Computed values

ζ-Fe2N-type ditungsten carbide (111)–palladium(111) interface by r2SCAN+rVV10 -> work of separation W_sep 3.98 J/m^2, effective work of adhesion min(W_sep, 2γ_metal) 3.78 J/m^2, equilibrium wetting angle θ_eq 0 deg, interface spacing 1.66 angstrom
tetragonal yttrium disilicide (103)/silver gallium selenide (101) junction by r2SCAN+rVV10 (remark: this method failed a lab check: work of separation) -> work of separation W_sep 0.956 J/m^2
Mo₂GaC(0001)/silicon(111) junction, fit 3 by r2SCAN+rVV10 -> minimum distance across the interface d_min 2.44 angstrom, interfacial dipole 0.472 eV
RbLaSe₂(10-11)/trigonal praseodymium(III) oxide (0001) heterostructure, fit 3 by r2SCAN+rVV10 with HSE06 band edges (remark: 4f levels left out) -> ΔE_v (RbLaSe₂ relative to Pr₂O₃) 1.56 eV, ΔE_c (RbLaSe₂ relative to Pr₂O₃) -0.769 eV
Bi₂Al₄O₉(010)/calcium hexafluoroplatinate (01-12) heterostructure by r2SCAN+rVV10 with HSE06 band edges -> ΔE_v (Bi₂Al₄O₉ relative to CaPtF₆) 1.74 eV, ΔE_c (Bi₂Al₄O₉ relative to CaPtF₆) 0.958 eV
Im-3m K(110) on P63mc CdSe(11-20) by r2SCAN+rVV10 -> minimum distance across the interface d_min 3.11 angstrom, interfacial dipole -1.69 eV
cuprous oxide (111)/mercuric iodide (001) junction by r2SCAN+rVV10 -> work of separation W_sep 0.592 J/m^2, minimum distance across the interface d_min 2.21 angstrom, interfacial dipole 0.218 eV
Ti3Tc on amorphous HfSiO4 by r2SCAN (remark: a learned potential made the glass) -> separated-electrode WF 3.46 eV, work of adhesion W_ad for rigid separation 2.86 J/m^2
Pnma GdAlO3(001) on P-4m2 AlInAs2(100) [zincblende (110)], fit 2 by r2SCAN+rVV10 with HSE06 band edges (remark: 4f levels left out) -> ΔE_v (GdAlO₃ relative to AlInAs₂) -3.26 eV, ΔE_c (GdAlO₃ relative to AlInAs₂) 2.18 eV
rubidium oxide (111)/MgPSe₃(0001) heterostructure by r2SCAN+rVV10 with HSE06 band edges -> ΔE_v (Rb₂O relative to MgPSe₃) 1.06 eV, ΔE_c (Rb₂O relative to MgPSe₃) 0.808 eV
P-3m1 PdTe2(0001) on P-3m1 CaMg2N2(10-11), fit 4 by r2SCAN+rVV10 -> minimum distance across the interface d_min 2.25 angstrom, interfacial dipole 1.75 eV
bismuth oxytelluride (103)/potassium bismuth sulfide (10-14) junction by r2SCAN+rVV10 -> work of separation W_sep 0.667 J/m^2, minimum distance across the interface d_min 2.42 angstrom, interfacial dipole 0.700 eV
P6/mmm SrPd5(10-10) on Fm-3m VH2(111) by r2SCAN+rVV10 -> work of separation W_sep 2.47 J/m^2, minimum distance across the interface d_min 1.80 angstrom, Φ(SrPd₅) − Φ(VH₂) 0.770 eV
monoclinic HZO(001) [ferroelectric hafnia (100)]/barium sulfide (100) junction by r2SCAN+rVV10 -> work of separation W_sep 0.906 J/m^2, minimum distance across the interface d_min 2.42 angstrom, interfacial dipole 1.88 eV
TiGa₃(001)/magnesium germanium phosphide (001) junction by r2SCAN+rVV10 (remark: this method failed a lab check: work of separation) -> work of separation W_sep 2.08 J/m^2
magnesium chloride (0001)/magnesium stannide (111) heterostructure by r2SCAN+rVV10 with HSE06 band edges -> ΔE_v (MgCl₂ relative to Mg₂Sn) -6.17 eV, ΔE_c (MgCl₂ relative to Mg₂Sn) 0.789 eV
germanium(110) covered by Mo₃Ge by r2SCAN -> interface energy 1.35 J/m^2
hexagonal yttrium disilicide (10-10)/Sr₃Sn₂O₇(100) junction by r2SCAN+rVV10 -> minimum distance across the interface d_min 1.83 angstrom, interfacial dipole 3.50 eV
zinc silicon nitride (010)/lanthanum disilicate (011) junction by r2SCAN+rVV10 -> work of separation W_sep 1.39 J/m^2, minimum distance across the interface d_min 1.76 angstrom, interfacial dipole 3.20 eV
Pm-3m NiAl(110) on R-3m KTbS2(10-14) by r2SCAN+rVV10 with HSE06 band edges (remark: this method failed a lab check: a barrier's change between two metals on one substrate; 4f levels left out) -> Φ_Bn 1.15 eV, Φ_Bp 1.99 eV
zinc tin arsenide (110)/phosphorus pentoxide (100) junction by r2SCAN+rVV10 -> work of separation W_sep 0.121 J/m^2, minimum distance across the interface d_min 2.48 angstrom, interfacial dipole 0.121 eV
PaAs(100) on a CaZn₂As₂(10-11) substrate by r2SCAN+rVV10 with HSE06 band edges (remark: this method failed a lab check: a barrier's change between two metals on one substrate) -> Φ_Bn 0.591 eV, Φ_Bp 0.623 eV
Nb₅N₆(0001)/AuSn(0001) junction by r2SCAN+rVV10 -> work of separation W_sep 1.90 J/m^2, minimum distance across the interface d_min 2.83 angstrom, Φ(Nb₅N₆) − Φ(AuSn) -0.847 eV
Fm-3m Pt(100) on Cmme Pb2OClF(010) by r2SCAN+rVV10 -> minimum distance across the interface d_min 2.39 angstrom, interfacial dipole 0.382 eV